{"formula": "Ti₂VMoSi₄", "sg": "Pmm2", "xc": "PET-OMAD-S (machine-learned potential)", "remark": "doubtful: it relaxed to a cell whose proportions differ from the given one's by over 8%", "lowest optical phonon at the zone centre (negative if imaginary) [cm⁻¹]": 140.3}
{"formula": "NaCl-type sodium bromide", "case": "(001)-plane biaxial strain: -3.6%", "observed": "unstrained NaBr (NaCl structure, Fm-3m): band gap 7.5 eV (approximate value)", "xc": "GW (G₀W₀@PBE)", "calculated band gap [eV]": 6.9}